Calculated properties

Task: estimate the PET-OMAD-S (machine-learned potential) result for La2NiZnSe6 (space group R-3, No. 148).
Answer: mean atomic volume 22 Å^3/atom

Q: What does PBEsol give for MgSiSb2 (space group P3m1, No. 156)?
A: The softest optical mode frequency at q = 0 (negative if unstable) is 22.17 cm^-1.

Q: What does PBEsol give for SiMoO5 (space group Amm2)?
A: The E_form is -2.0 eV/atom.

Task: estimate the r²SCAN result for In2Al3BN6 (space group P3m1, No. 156).
Answer: average electron effective mass 0.26 m₀

Task: estimate the HSE06@PBE result for C3Si (space group R3m, No. 160).
Answer: calculated smallest direct gap 4.219 eV

Q: What does r²SCAN give for InBiS2 (space group P3m1)?
A: The average electron effective mass is 0.94 m₀.

Q: What does rev-vdW-DF2 give for MoVS4 (space group P-6m2, No. 187) (+3% biaxial strain in the (0001) plane, other dimensions held)?
A: The average DOS within approximately ±0.2 eV of the Fermi level is 0.320 states/eV per atom, the electron spin polarization in an energy window around E_F is -50.87 %, the maximum spin magnetic moment on a single atom is 0.737 Bohr magnetons, the ΔE vs. the undeformed cell is 22.89 meV/atom and the direction-averaged in-plane stress σ_ip (positive for tension) is 6.805 GPa.

Task: estimate the PBEsol result for an atomically thin sheet of WSe2.
Answer: E_vac − E_F 4.4 eV